compound  space group  case  method  remark  surface energy γ [J/m2]
w-boron nitride (11$\bar{2}$0)  -  slab thickness = 8.9 Å  DFT (PBEsol)  doubtful: it includes the strain energy of another functional's geometry  2.53
InGaMgO4  R3m  (11-20) surface, 5.0 Å film  PBE+D3  doubtful: it includes the strain energy of another functional's geometry  1.41
CuAl$_{4}$ (110)  Immm  slab thickness = 9.0 Å  EAM (force field)  -  0.98
LiAg  P63/mmc  (10-10) surface, 10.2 Å film  PET-MAD-S 1.6 (machine-learned potential)  -  0.75
ordered Si$_{0.5}$Ge$_{0.5}$O$_{2}$ (100)  P2$_{1}$  slab thickness = 4.4 Å  DFT (PBEsol)  doubtful: it includes the strain energy of another functional's geometry  0.49
chalcopyrite copper aluminum diselenide (110)  -  slab thickness = 5.9 Å  PBE+D3(BJ)  doubtful: it includes the strain energy of another functional's geometry  0.58
NbSiC$_{2}$ (10$\bar{1}$0)  P6$_{3}$mc  slab thickness = 11.0 Å  DFT (LDA)  -  1.75
Li3AuS2  Ibam  (010) surface, 16.9 Å film  DFT (PBEsol)  -  0.57